Simulation summary

Compound	Space group	Case	Method	Remark	Result
α-Ga2O3	R-3c	Y on Ga's site, in the growth that favours it most, with chemical potentials relative to the elements of -5.18 eV for Y and -0.17 eV for Ga	r²SCAN with HSE06 band edges + a polaron self-interaction correction	not checked against measurements	defect formation energy ΔHD,q (q = +1, EF = EV) 1.07 eV
argutite (germanium(IV) oxide)	-	Mg interstitial (Mg_{i}), best-case growth conditions for incorporation, μ_Mg = -3.58 eV with the elemental standard state as zero	r²SCAN with HSE06 band edges	a lower state may be missing; not checked against measurements	defect formation energy ΔHD,q (q = +2, EF = EV) -1.74 eV; E_form (EF at midgap) 2.02 eV